Computed values

HfPdCo5Ge4 (#38) | AM05 (remark: doubtful: it includes the strain energy of another functional's geometry) | ΔE_mix vs. P-6m2 Co6HfGe4 and P-6m2 Pd6HfGe4 23.61 meV atom⁻¹